First-principles data

r2SCAN with half a core hole predicts that an O atom (neighbours Zn at 1.96 Å (which has 4 O), Zn at 1.98 Å (4 O), In at 2.05 Å (4 O); 2.93 Å from the defect) at an O vacancy (charge +2; the missing O was bonded to 1 In and 2 Zn; nearest metals Zn at 1.9 Å, Zn at 2.3 Å, In at 2.4 Å, Zn at 3.3 Å and In at 3.3 Å) in a-InGaZnO4 cooled at a rate of 270 × 10¹² K/s (remark: such values missed their lab check; a learned potential made the glass) has a shift of the onset of the O K-edge absorption (relative to the same atom without the defect) of -0.98 eV and a shift of the centroid of the O K-edge absorption (relative to the same atom without the defect) of 0.00 eV.